Crystal	Symmetry	Case	experiment	Theory	Remark	Result
Sc2SnO2(100) slab	I4/mmm, tetragonal	thickness t = 5.3 Å	-	LDA	-	theoretical band gap 0.00 eV
monoclinic SrNb2O6	-	Se atom occupying an O lattice site (Se_O) (site 5 of 6), 1 of 24 replaced	-	PBEsol	-	substitution energy E_sub 4.85 eV
Ir5Sn7	I4mm, tetragonal	Ru atom occupying an Ir lattice site (Ru_Ir) (9-fold site), 1 of 15 replaced	-	HSE06	-	substitution energy E_sub 0.41 eV
Zr2Ni2In	Cmmm	(110) surface, 3.8 Å film	-	LDA	doubtful	electronic DOS in a window of about ±0.2 eV centered on the Fermi energy 1.446 states/eV per atom
CoSn2	I4/mcm, tetragonal	Hf atom occupying a Co lattice site (Hf_Co), 1 of 8 replaced	-	LDA	-	electronic DOS in a window of about ±0.4 eV centered on the Fermi energy 0.614 states/eV per atom
InBi	P4/nmm	(101) surface, 13.8 Å film	-	PBEsol	-	work function φ 4.04 eV
In5As2Sb3(010) slab	Cm, monoclinic	thickness t = 9.0 Å	bulk InAs0.4Sb0.6 (alloy, F-43m): optical gap = 0.1 eV (298 K, approximate composition of gap minimum; may be raised by Moss-Burstein shift, optical absorption)	HSE12	-	theoretical minimum direct energy gap 1.540 eV
In2BiSb	P-4m2, tetragonal	-	-	RPA@r2SCAN	-	enthalpy of mixing ΔH_mix from the F-43m end members InSb and InBi 9.242 meV per atom